Calculated properties

## CBr4N2S3 in Pna21, #33, at 2 GPa
HSE06+D3(BJ) results
theoretical band gap: 2.16 eV